Computed values

Cu1 Mg1 P1 (space group P6₃mc), (101̄0)-oriented surface, 6.8 Å thin film
functional: PET-OMat-S (machine-learned potential)
surface energy: 1.10 J/m2

Ba1 O8 Ta5 (space group P4/m), neutral point defect Nᵢ, 28-atom host supercell
functional: optB86b-vdW
density of states within about 0.4 eV of the Fermi level: 0.239 states/eV per atom

hexagonal Y₂O₃ (space group P3̄m1), point defect Ba_Y, 1/18 substitution
functional: TM
calculated widest gap near the Fermi level: 4.060 eV
calculated gap between filled and empty levels: 0.000 eV
experiment: undoped Y2O3 (Ia-3): band gap 5.6 eV (approximate value)

Au1 Hf4 S8 (space group F4̄3m), (001)-oriented surface, 10.4 Å thin film
functional: DFT-PBEsol
work function: 4.74 eV

Al4 Co1 Ti1 (space group Amm2), (010)-oriented surface, 5.9 Å thin film
functional: DFT-r2SCAN
surface energy: 1.75 J/m2

fergusonite LaNbO₄ (space group C2/c), point defect Sr_La, 1/4 substitution
functional: DFT-HSE06
remark: doubtful: it includes the strain energy of another functional's geometry
substitution energy: 5.14 eV

Mn3Cr5Co (space group Imm2)
functional: DFT-PBEsol
magnetic moment: 0.34 μB/atom

CoCu4Al5 (space group C2/m), (010) surface, 8.0 Å film
functional: DFT-PBEsol
surface energy: 1.67 J/m2

Pb4SnS5 (space group I4/m), (110) surface, 13.1 Å film
functional: DFT-r2SCAN
calculated smallest direct gap: 1.468 eV

Br5 Fr2 Nb1 Se1 (space group I4mm), (100)-oriented surface, 15.1 Å thin film
functional: DFT-r2SCAN
surface energy: 0.11 J/m2

Bi1 La6 Se5 (space group C2/m)
functional: DFT (LDA)
density of states within about 0.4 eV of the Fermi level: 0.489 states/eV per atom

Cu3IrIn8 (space group Pm-3m)
functional: r2SCAN+D3(BJ)-ATM+SOC
calculated band gap: 0.00 eV

TiMnO4 (space group P2/c), neutral Ti vacancy, 24-atom cell
functional: DFT-PBEsol
remark: not the ground state
calculated gap between filled and empty levels: 0.000 eV

BaAu2AlSn (space group P4/nmm)
functional: DFT-PBEsol
density of states within about 0.4 eV of the Fermi level: 0.486 states/eV per atom

Al3 Co2 Pt1 Zr3 (space group P6̄2m), (101̄0)-oriented surface, 18.0 Å thin film
functional: rVV10
work function: 4.01 eV

Pt1 Si2 Y3 Zn3 (space group P6̄2m), (101̄0)-oriented surface, 17.6 Å thin film
functional: r2SCAN+D3(BJ)-ATM
work function: 2.97 eV